GLLB-SC gives PbZn3SSe3 [Pmm2] (remark: doubtful) a mh* (harmonic average over directions) of 0.756 m0.
r²SCAN predicts that GaB3Sb3As [Pmm2, No. 25] has a mh* (harmonic average over directions) of 0.179 m0.